DFT results

Calculations on F diffusion along the Σ3 (111)[1-10] symmetric tilt grain boundary in fcc Cu with DFT-r2SCAN (remark: this method missed its lab check) yield an energy of the segregated solute minus that at its most stable site in bulk Cu of 0.00 eV.